| formula | symmetry | system | functional | remark | CBM depth below vacuum [eV] |
|---|---|---|---|---|---|
| (10-10) RbKNaSb surface | P-3m1 | 14.6 Å film | r2SCAN meta-GGA | - | 2.4 |
| (100) ordered HgS0.6Se0.4 surface | C2 | 4.7 Å film | WC | - | 3.5 |
| (001) Rb4OBr2 surface | I4/mmm | 8.5 Å film | GGA-PBEsol | - | 1.5 |
| (11-20) BaVF6 surface | R-3m | 11.1 Å film | HSE06 hybrid DFT | - | 5.3 |
| (100) In2GaAlTe4 surface | I-42m | 8.3 Å film | HSE06 hybrid DFT | - | 4.7 |
| (001) SrOsO3 surface | C2/m | 8.2 Å film | HSE06 hybrid DFT | - | 4.2 |
| Sr5S4Se | C2/m | (100) surface, 18.4 Å film | r2SCAN+D3(BJ)-ATM | - | 2.3 |
| (100) ordered Sc0.2In0.8N surface | I4/m | 14.6 Å film | HSE06 hybrid DFT | - | 3.9 |
| (11-20) ordered ZnS0.25Se0.75 surface | P3m1 | 9.8 Å film | HSE06 hybrid DFT | - | 3.4 |
| BiSb3SeTe5 | Cm | sheet, 2 layers | DFT-LDA | doubtful | 4.4 |
| Mg2ZrO4 | C2/m | (010) surface, 6.6 Å film | MVS | - | 1.4 |
| PbMnBr4 | P2/m | nanosheet, 2 layers | r2SCAN+rVV10 | - | 3.6 |
| (010) Sr2Ag2ZrS5 surface | C2/m | 7.7 Å film | GGA-PBEsol | - | 3.6 |
| (010) wolframite-type GaTaO4 surface | - | 5.6 Å film | HISS+SOC | doubtful: the cells may differ in a second way, such as a distortion that only some of them made, so their differences needn't come from the stated change | 3.0 |
| Bi2Ge2O7 | C2/m | (110) surface, 11.3 Å film | r2SCAN+D3(BJ) | - | 3.5 |
| (010) HfH2Se2 surface | C2/m | 11.4 Å film | r2SCAN meta-GGA | - | 4.6 |
| KSnH | P21/m | (010) surface, 11.4 Å film | HSE06 hybrid DFT | - | 2.5 |
| CsVS3 | - | slab cut parallel to the (100) plane, about 10 Å thick (on the ordered crystal's own axes), with O for the outermost S | r2SCAN meta-GGA | doubtful | 3.4 |
| PoSbBr | P3m1 | nanosheet, 1 layer | rVV10 | doubtful | 5.4 |
| (100) Ga2AlAs3 surface | C2 | 6.0 Å film | GGA-PBEsol | - | 4.9 |
| SnH2F2 | P21 | nanosheet, 2 layers | rVV10 | - | 2.1 |
| GeO | Pmn21 | nanosheet, 2 layers | TASK | - | 2.7 |
| (100) Cu2HfS3 surface | P21/m | 18.1 Å film | HSE06 hybrid DFT | - | 4.1 |
| (10-10) Li3CeBi2 surface | P-3m1 | 12.1 Å film | SCAN+rVV10 | - | 3.8 |
| LaH2I | R-3m | nanosheet, 1 layer | r2SCAN+rVV10 | - | 3.8 |
| SnTeS4 | Pmn21 | sheet, 3 layers | HISS | - | 5.0 |
| GeSb2Te4 | Pbam | sheet, 1 layer | r2SCAN meta-GGA | - | 3.8 |
| (110) CaPSe3 surface | P21/c | 9.0 Å film | HSE06 hybrid DFT | - | 4.8 |
| (010) BaAg2GeS4 surface | I222 | 10.3 Å film | GGA-PBEsol | - | 4.0 |
| In5PAs2Sb2 | Imm2 | (100) surface, 4.4 Å film | DFT-LDA | - | 3.8 |
| (11-20) HgZn2S3 surface | R3m | 5.8 Å film | r2SCAN meta-GGA | - | 3.9 |
| (010) Cs2Cu2SSe surface | Amm2 | 10.7 Å film | HSE12s | - | 1.1 |